DFT results

According to transition-state theory on rev-vdW-DF2//r2SCAN+rVV10 (no better than guessing on published processes), the initial uptake of (1,3-cyclohexadiene)(p-cymene)ruthenium after the inhibitor acetic acid (100 Pa; a layer with a one-molecule gap in each cell wherever it stays) on clean ruthenium (0001) versus OH-terminated amorphous SiO₂ (4.1 OH/nm²) (precursor at 10 Pa) (remark: this method missed its lab check on sticking probabilities; first steps on ideal surfaces, not a film's selectivity; one patch of a glass that a learned potential made; the limits are for a further step that takes 1 s or no time; the slab has a lower form; this approach missed its lab check on selectivity; uptake on Ru(0001) is rough; uptake on SiO2 is rough) has a lower limit of log10 of the uptake rate on Ru(0001) over that on SiO2 (150 °C) of -13.1 and a upper limit of log10 of the uptake rate on Ru(0001) over that on SiO2 (150 °C) of -0.1.